Simulation summary

[MACE-MPA-0 (machine-learned potential)] zinc metavanadate (ZnV2O6) in C2, #5, +0.75% equibiaxial strain in (001): ΔE vs. the undeformed cell = 0.496 meV per atom, mean in-plane normal stress in the tension-positive convention = 0.717 GPa
[SevenNet-0 (machine-learned potential)] WReS4, 2D form, uniaxially strained in-plane by -2%, normal to a shortest lattice vector: ΔE vs. the undeformed cell = 2.471 meV per atom, uniaxial stress (tension positive) = -1.387 N/m